Relaxed structures from a DFT study of Au on Ge's site at the 90° Shockley partial in Ge (Fd-3m)

They can include metastable forms and reference structures, such as a clean host or a free molecule. Learned potentials proposed many of the starting structures, and made any amorphous part.

The defect in the dipole's cell (AuGe575), relaxed in r2SCAN:
576
Lattice="19.6782 -19.7375 0.0104 21.9969 19.7375 -0.0297 0 0 16.0607" pbc="T T T"
Ge 20.493 -16.855 0.015
Ge 22.777 -16.016 0.014
Ge 15.709 -13.592 0.009
Ge 22.689 -13.555 0.009
Ge 18.03 -12.752 0.011
Ge 24.969 -12.687 0.006
Ge 11.003 -10.303 0.018
Ge 18.012 -10.28 0.008
Ge 24.951 -10.24 0.002
Ge 20.336 -9.455 0.005
Ge 20.378 -6.989 0.006
Ge 15.732 -6.164 0.001
Ge 22.705 -6.16 0
Ge 29.597 -6.158 0.014
Ge 8.614 -6.143 0.01
Ge 36.354 -3.847 0.008
Ge 8.531 -3.665 -0.001
Ge 15.839 -3.693 0.002
Ge 22.825 -3.696 -0.001
Ge 29.672 -3.703 0.022
Ge 3.831 -2.873 0.021
Ge 18.212 -2.882 0
Ge 18.529 -0.429 0.007
Ge 1.126 0.415 0.032
Ge 35.465 2.765 -0.019
Ge 7.668 2.921 -0.005
Ge 21.152 2.867 0
Ge 14.354 3.018 0.016
Ge 30.565 3.646 0.047
Ge 23.497 3.7 -0.002
Ge 37.775 3.672 -0.01
Ge 16.657 3.762 0.002
Ge 30.619 6.128 0.034
Ge 16.719 6.199 0.005
Ge 23.609 6.164 -0.002
Ge 32.979 6.927 -0.008
Ge 19.027 6.998 -0.002
Ge 25.948 6.978 0.001
Ge 19.051 9.446 0.002
Ge 25.982 9.449 -0.002
Ge 12.156 9.463 -0.017
Ge 14.456 10.259 0.019
Ge 21.353 10.277 -0.006
Ge 28.313 10.269 0.01
Ge 14.432 12.694 0.049
Ge 21.319 12.736 -0.007
Ge 28.29 12.746 -0.004
Ge 16.736 13.468 -0.002
Ge 23.623 13.565 -0.01
Ge 23.525 16.026 -0.012
Ge 18.908 16.826 -0.012
Ge 3.491 -0.409 0.083
Ge 7.949 0.452 0.072
Ge 31.967 -2.861 0.158
Ge 13.924 0.64 0.274
Ge 32.633 -0.506 0.749
Ge 11.603 0.649 1.305
Ge 34.872 -0.656 1.813
Ge 11.037 3.002 1.841
Ge 12.2 -6.085 1.943
Ge 12.237 -3.579 1.875
Ge 24.357 0.407 1.929
Ge 8.713 7.074 1.937
Ge 17.023 -16.863 2.014
Ge 19.321 -16.021 2.021
Ge 19.221 -13.561 2.015
Ge 26.12 -13.521 1.998
Ge 14.49 -12.807 2.016
Ge 21.526 -12.733 2.013
Ge 14.496 -10.307 2.009
Ge 21.499 -10.273 2.01
Ge 28.378 -10.239 1.98
Ge 16.834 -9.469 2.018
Ge 30.692 -9.483 2
Ge 9.836 -9.436 2.027
Ge 23.804 -9.436 2.01
Ge 30.692 -7.062 2.004
Ge 16.877 -6.988 2.02
Ge 23.841 -6.982 2.008
Ge 9.845 -6.926 2.013
Ge 19.222 -6.172 2.014
Ge 26.152 -6.159 1.999
Ge 5.035 -3.682 2.034
Ge 19.337 -3.703 2.018
Ge 26.257 -3.704 2
Ge 35.252 -3.05 2.028
Ge 21.688 -2.876 2.003
Ge 28.57 -2.897 2.03
Ge 7.359 -2.824 2.044
Ge 14.682 -2.819 1.987
Ge 21.982 -0.42 1.985
Ge 28.85 -0.435 1.952
Ge 17.493 0.419 2.036
Ge 39.359 0.411 1.982
Ge 4.257 2.891 2.014
Ge 17.716 2.877 2.014
Ge 24.648 2.864 1.999
Ge 34.145 3.505 1.991
Ge 20.038 3.699 2.008
Ge 27.032 3.653 1.997
Ge 6.504 3.772 1.98
Ge 13.268 3.898 1.996
Ge 34.146 6.033 1.991
Ge 27.12 6.137 2.001
Ge 20.146 6.157 2.006
Ge 13.295 6.304 2.009
Ge 15.605 7.033 2.012
Ge 22.464 6.992 2.004
Ge 29.497 9.449 2.024
Ge 15.61 9.462 2.022
Ge 22.501 9.455 2.005
Ge 17.911 10.26 2.014
Ge 24.821 10.283 2.002
Ge 17.877 12.7 2.018
Ge 24.798 12.751 2.001
Ge 20.158 13.55 2.003
Ge 27.117 13.587 2.003
Ge 20.06 16.003 1.996
Ge 22.337 16.847 1.994
Ge 22.011 19.31 1.999
Ge 32.978 -6.26 2.093
Ge 32.964 -3.831 2.148
Ge 15.178 -0.387 2.084
Ge 4.667 0.438 2.089
Ge 31.676 2.769 2.097
Ge 29.474 6.954 2.051
Ge 7.082 -0.352 2.197
Ge 31.141 0.35 2.448
Ge 11.742 -0.357 3.608
Ge 11.134 -2.765 3.91
Ge 27.683 0.384 3.925
Ge 35.82 0.354 3.867
Ge 9.883 3.857 3.862
Ge 9.868 6.282 3.921
Ge 20.499 -16.85 4.03
Ge 22.781 -16.01 4.031
Ge 15.718 -13.587 4.019
Ge 22.681 -13.557 4.022
Ge 18.038 -12.753 4.022
Ge 24.971 -12.725 4.015
Ge 11.004 -10.307 4.027
Ge 18.018 -10.285 4.02
Ge 24.937 -10.279 4.013
Ge 20.339 -9.461 4.018
Ge 27.231 -9.459 3.996
Ge 13.332 -9.433 4.008
Ge 20.38 -6.997 4.017
Ge 27.24 -7.029 4.006
Ge 13.353 -6.928 3.985
Ge 29.551 -6.294 4.008
Ge 22.7 -6.165 4.013
Ge 8.685 -6.053 4.032
Ge 15.715 -6.134 4.026
Ge 29.583 -3.886 4.02
Ge 15.794 -3.652 4.033
Ge 22.813 -3.705 4.009
Ge 8.673 -3.531 4.024
Ge 3.804 -2.881 4.032
Ge 18.19 -2.867 4.027
Ge 25.136 -2.879 4.002
Ge 3.47 -0.417 4.037
Ge 25.366 -0.42 3.979
Ge 38.209 -0.439 3.958
Ge 1.142 0.424 4.013
Ge 20.876 0.411 4.026
Ge 28.162 2.82 4.034
Ge 35.477 2.821 3.977
Ge 14.29 2.907 3.981
Ge 21.16 2.867 4.014
Ge 7.616 3.021 4.015
Ge 16.602 3.707 4.016
Ge 23.503 3.699 4.003
Ge 37.799 3.68 3.989
Ge 16.696 6.161 4.017
Ge 23.617 6.168 4.007
Ge 32.992 6.92 4.009
Ge 19.009 6.971 4.014
Ge 25.959 6.988 4.002
Ge 12.157 7.075 4.013
Ge 19.042 9.421 4.015
Ge 12.152 9.494 4.018
Ge 26 9.468 4.006
Ge 14.467 10.248 4.037
Ge 21.342 10.266 4.012
Ge 28.334 10.315 4.018
Ge 21.312 12.725 4.01
Ge 28.336 12.808 4.009
Ge 16.732 13.503 4.033
Ge 23.613 13.556 4.006
Ge 23.508 16.015 4.001
Ge 18.913 16.841 4.006
Ge 36.354 -3.796 4.055
Ge 18.504 -0.413 4.083
Ge 14.036 0.444 4.064
Ge 30.603 3.587 4.14
Ge 30.634 6.092 4.081
Ge 14.452 12.671 4.066
Ge 31.813 -2.986 4.176
Ge 8.046 0.632 4.3
Ge 31.229 -0.639 4.74
Ge 10.358 0.641 5.341
Ge 28.911 -0.635 5.758
Ge 10.918 2.984 5.87
Ge 17.006 -16.866 6.037
Ge 19.31 -16.03 6.039
Ge 19.214 -13.568 6.035
Ge 26.116 -13.507 6.038
Ge 14.545 -12.747 6.029
Ge 21.519 -12.743 6.033
Ge 14.523 -10.267 6.015
Ge 21.488 -10.284 6.03
Ge 28.383 -10.253 5.999
Ge 16.856 -9.451 6.026
Ge 23.792 -9.457 6.021
Ge 30.684 -9.457 6.034
Ge 9.837 -9.444 6.037
Ge 16.892 -6.98 6.022
Ge 23.819 -7.007 6.023
Ge 30.683 -7.035 6.04
Ge 9.846 -6.938 6.035
Ge 19.234 -6.169 6.023
Ge 26.124 -6.201 6.014
Ge 12.195 -6.093 6.01
Ge 26.189 -3.763 6.017
Ge 5.017 -3.699 6.031
Ge 19.349 -3.707 6.023
Ge 12.225 -3.589 5.985
Ge 28.49 -3.016 6.002
Ge 21.697 -2.876 6.019
Ge 35.181 -2.93 6.027
Ge 7.322 -2.818 6.021
Ge 34.913 -0.457 5.961
Ge 21.986 -0.422 6.027
Ge 24.315 0.425 6.002
Ge 39.367 0.41 5.962
Ge 4.26 2.903 6.03
Ge 17.7 2.87 6.028
Ge 24.63 2.879 6.018
Ge 13.228 3.743 5.997
Ge 20.031 3.687 6.018
Ge 27 3.693 6.013
Ge 34.309 3.66 6.027
Ge 6.513 3.795 6.043
Ge 20.143 6.149 6.02
Ge 34.222 6.137 6.015
Ge 13.263 6.189 6.006
Ge 27.104 6.164 6.018
Ge 15.573 6.985 6.025
Ge 22.463 6.981 6.015
Ge 29.456 6.98 6.048
Ge 8.727 7.05 5.956
Ge 15.596 9.425 6.039
Ge 22.5 9.446 6.017
Ge 29.492 9.465 6.028
Ge 17.901 10.233 6.022
Ge 24.819 10.271 6.014
Ge 17.88 12.674 6.021
Ge 24.792 12.739 6.011
Ge 20.156 13.55 6.016
Ge 27.107 13.574 6.013
Ge 20.069 16.01 6.013
Ge 22.348 16.851 6.012
Ge 22.046 19.32 5.994
Ge 32.985 -6.266 6.081
Ge 32.959 -3.844 6.132
Ge 14.639 -2.818 6.067
Ge 6.801 -0.38 6.13
Ge 4.496 0.434 6.071
Ge 17.325 0.424 6.096
Ge 31.981 2.805 6.132
Ge 14.898 -0.349 6.203
Ge 32.634 0.39 6.419
Ge 10.228 -0.389 7.62
Ge 27.914 0.357 7.836
Ge 10.857 -2.802 7.917
Ge 9.885 3.844 7.912
Ge 22.775 -16.017 8.047
Ge 15.722 -13.572 8.046
Ge 22.686 -13.557 8.041
Ge 18.042 -12.742 8.046
Ge 24.967 -12.691 8.038
Ge 11.005 -10.3 8.048
Ge 18.016 -10.273 8.041
Ge 24.945 -10.246 8.033
Ge 13.342 -9.459 8.026
Ge 20.339 -9.452 8.038
Ge 27.248 -9.428 8.007
Ge 13.379 -6.969 8.002
Ge 20.376 -6.987 8.038
Ge 27.274 -6.986 8.022
Ge 15.734 -6.162 8.033
Ge 22.701 -6.163 8.032
Ge 29.582 -6.185 8.043
Ge 8.615 -6.142 8.04
Ge 36.335 -3.805 8.007
Ge 8.532 -3.665 8.029
Ge 15.84 -3.692 8.034
Ge 22.813 -3.699 8.034
Ge 29.62 -3.739 8.048
Ge 18.214 -2.882 8.032
Ge 25.144 -2.873 8.023
Ge 18.529 -0.429 8.041
Ge 25.506 -0.424 7.95
Ge 38.34 -0.439 7.994
Ge 20.866 0.411 8.022
Ge 36.034 0.37 7.95
Ge 28.196 2.825 7.98
Ge 35.508 2.811 8.043
Ge 7.667 2.922 8.026
Ge 21.149 2.865 8.03
Ge 14.354 3.018 8.046
Ge 23.491 3.7 8.025
Ge 37.812 3.697 8.032
Ge 16.656 3.761 8.033
Ge 30.637 6.106 8.035
Ge 16.718 6.199 8.036
Ge 23.606 6.164 8.027
Ge 9.86 6.267 7.965
Ge 32.993 6.93 8.023
Ge 12.16 7.04 8.008
Ge 19.027 6.993 8.028
Ge 25.945 6.981 8.026
Ge 19.053 9.439 8.03
Ge 12.158 9.462 8.015
Ge 25.981 9.451 8.026
Ge 14.462 10.248 8.047
Ge 21.353 10.277 8.024
Ge 28.311 10.275 8.036
Ge 21.321 12.737 8.023
Ge 28.289 12.751 8.025
Ge 16.73 13.496 8.013
Ge 23.624 13.566 8.021
Ge 23.529 16.028 8.021
Ge 18.904 16.83 8.015
Ge 20.49 -16.854 8.051
Ge 3.833 -2.871 8.055
Ge 3.493 -0.407 8.119
Ge 1.128 0.416 8.074
Ge 7.949 0.452 8.103
Ge 30.608 3.607 8.055
Ge 14.441 12.678 8.075
Ge 31.935 -2.99 8.175
Ge 13.926 0.639 8.305
Ge 32.505 -0.644 8.675
Ge 11.604 0.649 9.335
Ge 34.79 -0.646 9.78
Ge 12.238 -3.58 9.906
Ge 11.038 3.001 9.872
Ge 26.119 -13.521 10.029
Ge 21.524 -12.734 10.047
Ge 14.495 -10.307 10.043
Ge 21.498 -10.274 10.043
Ge 28.376 -10.242 10.012
Ge 30.689 -9.488 10.031
Ge 23.803 -9.437 10.042
Ge 30.688 -7.067 10.038
Ge 23.839 -6.983 10.04
Ge 9.845 -6.928 10.043
Ge 19.222 -6.173 10.048
Ge 26.15 -6.161 10.031
Ge 12.2 -6.086 9.975
Ge 26.252 -3.706 10.032
Ge 35.233 -3.038 10.032
Ge 21.687 -2.876 10.042
Ge 14.682 -2.819 10.019
Ge 21.982 -0.42 10.027
Ge 28.789 -0.435 9.957
Ge 24.356 0.408 9.977
Ge 39.349 0.407 10.035
Ge 4.258 2.891 10.047
Ge 17.716 2.878 10.045
Ge 24.648 2.865 10.019
Ge 34.152 3.51 10.043
Ge 20.038 3.697 10.04
Ge 27.031 3.657 10.008
Ge 6.504 3.772 10.012
Ge 13.268 3.897 10.027
Ge 34.146 6.037 10.03
Ge 27.119 6.139 10.021
Ge 20.146 6.155 10.037
Ge 13.295 6.303 10.04
Ge 15.606 7.033 10.044
Ge 22.464 6.991 10.034
Ge 8.712 7.072 9.968
Ge 29.499 9.443 10.038
Ge 22.502 9.454 10.035
Ge 17.91 10.26 10.033
Ge 24.821 10.282 10.032
Ge 17.876 12.699 10.027
Ge 24.798 12.75 10.032
Ge 20.157 13.55 10.031
Ge 27.117 13.587 10.034
Ge 20.057 16.004 10.023
Ge 22.335 16.846 10.024
Ge 22.006 19.309 10.04
Ge 17.02 -16.866 10.065
Ge 19.318 -16.023 10.061
Ge 19.219 -13.563 10.052
Ge 14.49 -12.807 10.053
Ge 16.834 -9.47 10.051
Ge 9.836 -9.438 10.057
Ge 16.876 -6.988 10.053
Ge 32.983 -6.296 10.119
Ge 5.036 -3.682 10.066
Ge 19.336 -3.703 10.053
Ge 28.566 -2.899 10.065
Ge 7.36 -2.824 10.075
Ge 15.18 -0.387 10.116
Ge 4.671 0.438 10.123
Ge 17.495 0.419 10.07
Ge 31.675 2.796 10.134
Ge 29.476 6.945 10.055
Ge 15.61 9.461 10.056
Ge 32.972 -3.879 10.174
Ge 7.085 -0.353 10.229
Ge 31.075 0.387 10.318
Ge 11.741 -0.357 11.639
Ge 11.133 -2.766 11.941
Ge 35.693 0.288 11.935
Ge 9.883 3.856 11.893
Ge 24.974 -12.72 12.047
Ge 24.943 -10.271 12.045
Ge 13.328 -9.438 12.041
Ge 27.238 -9.447 12.027
Ge 20.38 -7 12.049
Ge 27.255 -7.013 12.037
Ge 13.351 -6.931 12.018
Ge 29.566 -6.266 12.04
Ge 22.702 -6.164 12.047
Ge 36.36 -3.824 12.047
Ge 22.82 -3.705 12.045
Ge 25.147 -2.876 12.039
Ge 38.142 -0.45 11.985
Ge 25.396 -0.42 12.02
Ge 1.145 0.423 12.045
Ge 27.722 0.392 11.98
Ge 28.145 2.84 12.048
Ge 35.425 2.771 12.048
Ge 14.29 2.908 12.012
Ge 21.164 2.868 12.044
Ge 7.617 3.02 12.046
Ge 37.758 3.65 12.032
Ge 16.603 3.708 12.048
Ge 23.509 3.698 12.032
Ge 16.696 6.162 12.05
Ge 23.62 6.167 12.036
Ge 9.868 6.281 11.952
Ge 32.98 6.912 12.046
Ge 19.009 6.974 12.042
Ge 25.963 6.985 12.03
Ge 12.156 7.073 12.045
Ge 19.04 9.426 12.041
Ge 12.151 9.493 12.05
Ge 26.001 9.465 12.034
Ge 21.342 10.265 12.042
Ge 28.338 10.304 12.042
Ge 21.31 12.724 12.039
Ge 28.338 12.799 12.036
Ge 16.733 13.483 12.041
Ge 23.611 13.553 12.036
Ge 23.505 16.012 12.031
Ge 18.908 16.839 12.03
Ge 20.502 -16.851 12.065
Ge 22.783 -16.008 12.064
Ge 15.699 -13.611 12.058
Ge 22.684 -13.554 12.054
Ge 18.023 -12.766 12.057
Ge 11 -10.312 12.06
Ge 18.011 -10.295 12.053
Ge 20.335 -9.465 12.05
Ge 8.685 -6.055 12.062
Ge 15.713 -6.136 12.058
Ge 29.623 -3.848 12.053
Ge 15.793 -3.653 12.066
Ge 8.673 -3.533 12.055
Ge 3.803 -2.884 12.063
Ge 18.188 -2.867 12.06
Ge 3.473 -0.419 12.068
Ge 18.506 -0.413 12.118
Ge 14.035 0.445 12.095
Ge 20.879 0.411 12.066
Ge 30.617 6.105 12.09
Ge 14.464 10.247 12.072
Ge 14.447 12.67 12.108
Ge 31.867 -2.951 12.175
Ge 30.556 3.616 12.17
Ge 8.049 0.631 12.331
Ge 31.426 -0.533 12.571
Ge 10.359 0.641 13.372
Ge 29.072 -0.587 13.767
Ge 10.919 2.983 13.901
Ge 14.507 -10.292 14.046
Ge 28.383 -10.251 14.03
Ge 26.144 -6.177 14.045
Ge 12.193 -6.094 14.041
Ge 26.236 -3.734 14.047
Ge 12.224 -3.59 14.015
Ge 28.547 -2.961 14.036
Ge 34.812 -0.652 14.025
Ge 24.34 0.421 14.042
Ge 39.343 0.395 13.977
Ge 24.632 2.877 14.05
Ge 13.229 3.743 14.028
Ge 20.035 3.691 14.049
Ge 26.998 3.692 14.049
Ge 13.263 6.189 14.036
Ge 22.467 6.981 14.046
Ge 8.727 7.052 13.986
Ge 22.501 9.445 14.047
Ge 24.822 10.268 14.044
Ge 17.877 12.674 14.047
Ge 24.792 12.736 14.041
Ge 20.154 13.547 14.045
Ge 27.109 13.567 14.042
Ge 20.061 16.005 14.041
Ge 22.341 16.849 14.04
Ge 22.033 19.317 14.015
Ge 16.995 -16.879 14.066
Ge 19.3 -16.036 14.068
Ge 19.211 -13.573 14.065
Ge 26.118 -13.505 14.069
Ge 14.507 -12.782 14.061
Ge 21.518 -12.742 14.063
Ge 21.492 -10.281 14.06
Ge 16.843 -9.465 14.056
Ge 30.682 -9.454 14.064
Ge 9.834 -9.446 14.069
Ge 23.798 -9.448 14.051
Ge 16.887 -6.99 14.053
Ge 23.835 -6.995 14.054
Ge 30.682 -7.031 14.072
Ge 9.844 -6.94 14.065
Ge 19.23 -6.174 14.054
Ge 32.972 -6.243 14.116
Ge 5.017 -3.705 14.059
Ge 19.349 -3.71 14.053
Ge 35.236 -3.043 14.059
Ge 21.699 -2.876 14.051
Ge 7.321 -2.82 14.051
Ge 14.636 -2.818 14.098
Ge 22.002 -0.423 14.062
Ge 4.499 0.434 14.1
Ge 17.322 0.425 14.126
Ge 4.263 2.903 14.06
Ge 17.703 2.871 14.058
Ge 34.165 3.565 14.065
Ge 6.515 3.796 14.073
Ge 34.178 6.074 14.05
Ge 20.144 6.154 14.05
Ge 27.104 6.163 14.05
Ge 15.571 6.987 14.058
Ge 29.455 6.977 14.081
Ge 15.593 9.428 14.074
Ge 29.49 9.461 14.058
Ge 17.9 10.234 14.05
Ge 32.957 -3.814 14.177
Ge 6.802 -0.382 14.159
Ge 14.896 -0.349 14.234
Ge 31.762 2.714 14.171
Au 32.61 0.411 14.489
Ge 10.227 -0.389 15.651
Ge 10.855 -2.802 15.947
Ge 35.993 0.32 15.946
Ge 28 0.361 15.865
Ge 9.885 3.844 15.942
Ge 27.254 -9.416 16.037
Ge 13.378 -6.971 16.031
Ge 25.161 -2.865 16.048
Ge 25.561 -0.42 15.982
Ge 38.322 -0.447 16.011
Ge 20.865 0.413 16.047
Ge 28.186 2.837 16.03
Ge 9.861 6.267 15.995
Ge 12.16 7.041 16.038
Ge 13.338 -9.461 16.055
Ge 27.288 -6.971 16.053
